Simulation summary

* tetragonal Sr₂Zn₄AlGe₃ in P4̄m2, #115, neutral germanium vacancy (V_Ge) (4-fold site), 30-atom cell: hybrid DFT (HSE06) DOS within ~0.4 eV of E_F 0.207 states/eV per atom
* NiCu5 in P-3m1, (10-10) surface, 6.5 Å film: HISS (remark: doubtful) vacuum work function 4.26 eV
* CsHgFCl2 in P21/m, O substituting for F, 1 in 6: DD-PBE0 (remark: doubtful) calculated maximum gap around the Fermi energy 4.746 eV
* rhombohedral Ti₇Sn₄ in R3̄m, #166, (101̄1) face, 9.5 Å film: PET-OMAD-S (machine-learned potential) surface energy γ 1.69 J/m²
* antiperovskite Rb3AuO in Pm-3m, neutral O vacancy, 40-atom cell: hybrid DFT (HSE06) calculated maximum gap around the Fermi energy 0.579 eV, M_tot per cell 0.000 μ_B, largest on-site spin moment 0.000 μ_B
* LaH2Br in C2/m: PET-MAD-S 1.6+D3(BJ) (machine-learned potential) atomic volume 18.5 A^3/atom
* tetragonal VNbO₄ in I4₁/a, #88: DFT (r2SCAN) formation energy -2.73 eV per atom
* In2Ga2PSb3 in P3m1, neutral P-on-In antisite (next to 4 Sb), 32-atom cell, from the pure elements: hybrid DFT (HSE06) (remark: doubtful: it includes the strain energy of another functional's geometry) defect formation energy 1.75 eV
* Hf4Nb2Al3C3 in C2/c, neutral Al interstitial, 24-atom cell: DFT (PBEsol) DOS within ~0.4 eV of E_F 0.343 states/eV per atom
* hexagonal Gd2O3 in P-3m1, (11-20) surface, 7.4 Å film: DFT (r2SCAN) net magnetization 2.80 Bohr magnetons per atom
* TaW5Mo2 in Pbam, neutral W vacancy (site 3 of 3), 32-atom cell, from the pure elements: WC (remark: doubtful: it includes the strain energy of another functional's geometry) defect formation energy 3.89 eV
* tetragonal Pt₈Al in I4/mmm, #139, (100) face, 4.1 Å film: SG4 vacuum work function 5.11 eV